Simulation summary

Q: What does PBEsol give for ZrSe (P63/mmc)?
A: The θD from elastic constants is 409.4 K.

Q: What does AM05 give for ordered NaIn0.5Al0.5Se2 (I-4)?
A: The θD from elastic constants is 173.5 K.

Task: estimate the PBEsol result for ScRe5 (C2/m).
Answer: θD from elastic constants 356.5 K

Q: What does r2SCAN+rVV10 give for MnLa2CdO6 (R-3)?
A: The θD from elastic constants is 355.8 K.

Q: What does PBEsol give for SrSbO3 (C2/m)?
A: The θD from elastic constants is 391.2 K.

Q: What does MACE-MPA-0 (machine-learned potential) give for ordered Mg0.5Cd0.5 (R-3m)?
A: The θD from elastic constants is 173.9 K.

Q: What does PBEsol give for MgSr4S5 (I4/mmm)?
A: The θD from elastic constants is 355.4 K.

Q: What does PBEsol give for Zn2Pt4Sc3 (C2/m)?
A: The θD from elastic constants is 249.7 K.